First-principles data

CH3C(CH3)O on Ru(0001) / rev-vdW-DF2 / change in zero-point energy upon adsorption: 0 eV / total net Bader charge summed over the adsorbate atoms: -0.57 e / ΔΦ upon adsorption (1 adsorbate per 1.02 nm²): -0.51 eV / highest harmonic wavenumber of the adsorbate: 3017 cm-1
gaseous SCl2⁺, doublet, cation of: sulfur dichloride / ωB97X-D3(BJ) / r(S-Cl) (center to ligand): 1.923 Å / angle Cl-S-Cl: 107 deg
the gas-phase dissociative ionization e⁻ + WF3(NH2) → WF2(NH2) + F⁺ + 2 e⁻ / r2SCAN-D4//ωB97X-D3(BJ) (remark: not checked against measurements; a ground state's spin is unsure) / thermochemical threshold at 0 K: 22.83 eV
non-crystalline In–Ga–Zn oxide with [In]:[Ga]:[Zn] = 5:1:6, O atom (of a hydroxyl; neighbours Zn at 2.15 Å (which has 5 O), Zn at 2.20 Å (5 O), In at 2.25 Å (5 O), In at 2.61 Å (6 O); H at 0.998 Å; 1.0 Å from the defect) at interstitial H (charge -1; as a hydroxyl; nearest metals Zn at 2.3 Å, Zn at 2.3 Å, Zn at 2.5 Å, In at 2.6 Å and Ga at 2.7 Å) / LAK ΔSCF on r2SCAN geometries (remark: a learned potential made the glass; it may ionize in a larger cell; metals trap two of the electrons, and in HSE06 such forms are almost never as stable as charge +1; includes a lasting rearrangement of the glass; without the cell's charged background, about 0.2 eV higher per unit of positive charge) / XPS chemical shift ΔEb of the O 1s level relative to its mean in the defect-free film: 1.08 eV
β-trisilicon tetranitride in P63/m, Pt_Si, total magnetic moment 1 μB for q = -1 and 0 μB for q = -2 / hybrid DFT (HSE06) (remark: the spin is unsure) / (-/2-) CTL above the VBM: 3.22 eV / (-/2-) CTL below the CBM: 2.55 eV
amorphous InGaZnO4 of low density (5.24 g/cm³), O atom (bonded to 3 In and 1 Ga; to 2 In and 1 Ga without the defect; 3.19 Å from the defect) at an O vacancy holding one H (charge +1; as H on metal; the missing O was bonded to 1 In, 1 Ga and 1 Zn; nearest metals Zn at 1.8 Å, In at 2.0 Å, Ga at 2.8 Å, Zn at 3.0 Å and Zn at 3.3 Å) / DFT (r2SCAN) (remark: such values missed their lab check; a learned potential made the glass; the structure isn't a minimum in HSE06) / ¹⁷O C_Q: 2.58 MHz / quadrupolar asymmetry parameter ηQ: 0.30
Ge:ZrO2, tetragonal P42/nmc, 12.5% cation-site substitution, dopants ordered into adjacent cation planes in turn perpendicular to the polar-phase b axis, Zr28Ge4O64 supercell, cell shape and volume relaxed to zero stress / DFT (LDA) (remark: not checked against measurements) / direction-averaged optical permittivity: 5.46
[Ni(C5H10NO2S)(H2O)3]+ (solvent: water), octahedral, triplet, ligand bound by 1 amine N, 1 carboxyl O and 1 thioether S; ligand, in any protonation state: L-methioninate / ωB97M-V/SMD//B3LYP-D4 with 12 explicit outer waters / combined IAO charge of all outer-sphere H2O molecules: 0.10 e
Ir in Fm-3m, free-standing 1.11 nm thick (111) film, 5 atomic layers, 300 K, current along [1-21] / DFT (r2SCAN) (remark: not checked against measurements; its moments are unsure) / ballistic conductance per unit width: 25.0 G₀/nm / Sharvin conductance per unit area: 1.75 ×10¹⁵ S/m² / ballistic conductance per area normalized to the bulk value: 0.878 / ratio of electrical conductivity to that of the bulk for a common constant relaxation time: 0.756
non-crystalline In–Ga–Zn oxide with [In]:[Ga]:[Zn] = 3:1:2, Zn atom (neighbours O at 1.98, 2.00, 2.09 and 2.33 Å; H at 1.67 Å; nearest metal Ga at 2.99 Å; 1.67 Å from the defect) at an O vacancy holding one H (charge -1; as H on metal; the missing O was bonded to 2 In, 1 Ga and 1 Zn; nearest metals Ga at 1.9 Å, Zn at 1.9 Å, In at 2.1 Å, In at 2.3 Å and In at 3.7 Å) / DFT (r2SCAN) (remark: not checked against measurements; a learned potential made the glass; metals trap two of the electrons, and in HSE06 such forms are almost never as stable as charge +1; without the cell's charged background, about 0.2 eV higher per unit of positive charge; with the core hole its sign may differ) / initial-state Zn 1s core-level shift (CLS) from the mean Zn binding energy in the defect-free film: 0.48 eV / initial-state Zn 1s core-level shift (CLS) from the same atom's binding energy in the pristine structure: 0.52 eV
ordered Sc0.125Al0.875N in Cm, Zn_Al, ordered alloy, Wyckoff position 2a, coordinated by 4 N at an average distance of 1.91 Å / DD-RSH-CAM (remark: a lower state may be missing; this method missed its lab check on levels) / E_ZPL (electron capture, initial charge 0): 4.53 eV / lattice relaxation energy for electron capture by the 0 charge state: 0.70 eV / ⟨ħω⟩ (e⁻ capture, initial q = 0): 73 meV / lower-bound estimate of the Huang–Rhys parameter S for electron trapping in charge state 0: 9.6 / configuration-coordinate crossing-point barrier for electron capture by the 0 charge state: 5.24 eV / PL band maximum ħω_max for radiative capture of a CBM electron in charge state 0: 3.83 eV
OH-terminated 4H-SiC(0001) (one OH per surface Si atom), reaction Mo(CO)6 → Mo(CO)5* + CO, 0.98 nm² of surface per supercell / ωB97M-V//r2SCAN+rVV10 (remark: not checked against measurements; on the hexagonally stacked one of this polytype's two terraces) / E(adsorbed products) − E(separated reactants): 0.31 eV / ΔE_rxn (separated reactants → separated products): 0.48 eV / byproduct desorption energy, E_des: 0.17 eV